Simulation summary

protolysis of V(N(CH₃)₂)4 by CH₃OH in the gas phase, giving V(N(CH₃)₂)3(CH₃O) and HN(CH₃)₂ by r²SCAN-D4//ωB97X-D3(BJ) (remark: the same calculation in ωB97M-V missed its lab check on transition metals' reaction enthalpies) → reaction enthalpy at 298 K -41.5 kJ/mol
the gas-phase reaction Hf(CH3)2Cp2 + Si(CH3)(OSiH3)3 → Hf(CH3)3Cp + Si(OSiH3)3(cyclo[CHCHCHCHCH]), second reactant: a molecular model of a methyl; surface modeled: a low-k organosilicate by PW6B95-D3(BJ)//ωB97X-D3(BJ) (remark: not checked against measurements) → reaction enthalpy at 298 K 192.6 kJ/mol
exchange reaction TiI₄(g) + Ga(CH₃)₃(g) → Ti(CH₃)I₃(g) + Ga(CH₃)₂I(g) by PBE0-D3(BJ)//ωB97X-D3(BJ) (remark: not checked against measurements) → reaction enthalpy at 298 K -3.1 kJ/mol
exchange reaction WBr₅(g) + Al(CH₃)₃(g) → W(CH₃)Br₄(g) + Al(CH₃)₂Br(g) by ωB97M-V//ωB97X-D3(BJ) (remark: not checked against measurements; strong spin-orbit coupling is left out) → reaction enthalpy at 298 K -77.8 kJ/mol, Gibbs energy of reaction at 100 °C and 1 bar -80.0 kJ/mol, Gibbs energy of reaction at 200 °C and 1 bar -81.0 kJ/mol, Gibbs energy of reaction at 300 °C and 1 bar -82.2 kJ/mol, Gibbs energy of reaction at 400 °C and 1 bar -83.3 kJ/mol